formula, system, method, shortest molybdenum bond at the most stable domain-wall position [Å], AIM charge of Mo (Bader partitioning) at its optimal site at the domain wall [e], minimum Mo bond length in the lower-energy domain [Å], QTAIM (Bader) net charge of Mo in its favored domain [e]
Mo in place of Nb at the 180° domain wall on (11-20) in R3c LiNbO3, "the Y wall, charge +1, defect at (0, 0, 0) of the non-polar parent's rhombohedral cell, one defect per 82 Å² of wall", r²SCAN+rVV10, 1.79, 2.88, 1.79, 2.88